* Ca2Ir4ZnGe3 (space group P-4m2), neutral Ge-on-Ir antisite (site 2 of 3), 30-atom cell, from the pure elements: hybrid DFT (HSE06) (remark: doubtful: it includes the strain energy of another functional's geometry) defect formation energy 2.52 eV
* rhombohedral InPd4Sc2Y (space group R-3m): MACE-MPA-0 (machine-learned potential) bulk modulus B_0 92 GPa